{"compound": "amorphous SiO2 with 1.4 free OH per nm²", "system": "etch step (*O)3SiF + HF(g) + HF(g) → (*O)2SiF2 + *OH + HF(g) (HF breaking the Si-O back bond, with a second HF as the proton's relay), at the Si that starts bonded to F at 1.58, O at 1.63, O at 1.63 and O at 1.65 Å, whose 1.65 Å bond breaks, 1.45 nm² cell", "method": "HSE06-D3(BJ)//r²SCAN+rVV10", "remark": "not checked against measurements; a lower adsorbed state, with the proton already passed, may exist; one patch of a glass that a learned potential made; one site of one small amorphous model; the surface is metastable, as it has a lower form", "coadsorption energy E_coads of both reactant molecules (negative = bound) [eV]": -0.70}